Simulation summary

Ni2InGaO5 (C2/m) by r2SCAN+U -> formation energy -1.66 eV atom⁻¹
Ge2NiTi2 (No. 194) by r²SCAN -> formation energy -0.43 eV atom⁻¹
B4Fe2Mn (No. 71) by r²SCAN -> largest atomic magnetic moment 2.41 μB, magnetization 0.00 T, Fermi-level spin polarization magnitude 0.00 %, energy of the lowest non-ferromagnetic order relative to the ferromagnetic state -34 meV per magnetic atom
AlCoCr2N4 (No. 166) by r²SCAN -> net spin moment 0.00 Bohr magnetons per atom
Mg2O3Ti (No. 71) by r2SCAN+U -> largest atomic magnetic moment 1.28 μB, magnetization 0.00 T, energy of the lowest non-ferromagnetic order relative to the ferromagnetic state -50 meV per magnetic atom
BiFNiO2 (No. 99) by r2SCAN+rVV10 -> bulk modulus 96 GPa
Sb3Sr3V (No. 119) by r²SCAN -> average volume per atom 35.3 Å3/atom
Mo2Se5Sn (No. 14) by r2SCAN+rVV10 -> ρ 6.44 g/cm3, E_compound − E_competing phases 20 meV/atom, E_coh per atom 4.29 eV atom⁻¹
O6Rh2W (No. 136) by HSE -> formation energy -1.44 eV atom⁻¹
antifluorite disodium selenide by diffusion Monte Carlo on cohesion (with LDA's fixed nodes) -> cohesive energy E_coh from diffusion quantum Monte Carlo 2.89 eV atom⁻¹ [observed: cohesive energy 2.72 eV per atom (heats of formation)]
BBaNaO3 (No. 12), (001) surface by r²SCAN -> surface formation energy 0.59 J/m^2
Fe7Ge (No. 139), (114) surface by r²SCAN -> surface formation energy 2.08 J/m^2
MgZnBeS3 (Cc) by r2SCAN+rVV10 -> ρ 2.92 g/cm3, E_compound − E_competing phases 53 meV/atom, E_coh per atom 4.02 eV atom⁻¹
CuMgPd (No. 74) by r²SCAN -> ρ 7.00 g/cm3, E_compound − E_competing phases 112 meV/atom, E_coh per atom 3.60 eV atom⁻¹, total DOS at the Fermi energy 0.31 per eV per atom
ZrTiVO6 (P21/c) by r2SCAN+U -> ρ 4.61 g/cm3, E_compound − E_competing phases 22 meV/atom
AgFe2Pd (No. 166) by r²SCAN -> average volume per atom 14.2 Å3/atom
BaTi4Cu2 (P63/mmc) by r²SCAN -> largest atomic magnetic moment 0.96 μB, magnetization 0.00 T, Fermi-level spin polarization magnitude 0.00 %
CoLiMnSb (No. 216) by r²SCAN -> E_compound − E_competing phases 176 meV/atom, total DOS at the Fermi energy 0.26 per eV per atom
MnTaNb2S6 (P21) by r2SCAN+rVV10 -> formation energy -1.20 eV atom⁻¹
Ti11CrAl6N6 (P31m) by r²SCAN -> largest atomic magnetic moment 2.15 μB, magnetization 0.00 T, Fermi-level spin polarization magnitude 0.00 %, energy of the lowest non-ferromagnetic order relative to the ferromagnetic state -78 meV per magnetic atom
CoFeGe2Ni2 (No. 164) by r²SCAN -> largest atomic magnetic moment 2.90 μB, magnetization 0.00 T, Fermi-level spin polarization magnitude 0.00 %, energy of the lowest non-ferromagnetic order relative to the ferromagnetic state -27 meV per magnetic atom
CrN9Ta17 (No. 8), double counting: following, bands: pbesol, kelvin: 600 by PBEsol+DMFT at 600 K, paramagnetic -> paramagnetic DMFT band gap 0.0 eV, DFT+DMFT mass enhancement factor 1.47, Sommerfeld constant per formula unit calculated within DMFT 45.9 mJ/(mol K²), DMFT persistent local moment 1.56 μB, DMFT instantaneous local magnetic moment 2.5 μB
ordered Ba0.4Ca0.6O (No. 164) by r²SCAN -> ρ 4.85 g/cm3, E_coh per atom 5.42 eV atom⁻¹
F4Fe3GaO4 (No. 6) by r2SCAN+U -> net spin moment 0.00 Bohr magnetons per atom
Ni2Pd15Sr7 (No. 164), (0001) surface by r²SCAN -> surface formation energy 1.02 J/m^2
BaY2S4 (P-4m2), (001) surface by r2SCAN+rVV10 -> surface formation energy 0.72 J/m^2
AlBCoCrSe6 (No. 143) by r2SCAN+rVV10 -> formation energy -0.55 eV atom⁻¹
Ni2Sb2Te5 (P-3m1) by r2SCAN+rVV10 -> average volume per atom 25.6 Å3/atom
Bi2Mg8Te5 (No. 5), carriers: holes by full matrix elements in PBEsol, on HSE06's bands -> hole mobility μh (full matrix elements) 17 cm²/(V s)
CaOZr (No. 160) by r²SCAN -> calculated bandgap 0.00 eV
O7Sb2Zr2 (No. 15) by HSE -> calculated bandgap 2.88 eV
S3SbV (No. 62) by r2SCAN+rVV10 -> ρ 4.34 g/cm3, E_coh per atom 4.19 eV atom⁻¹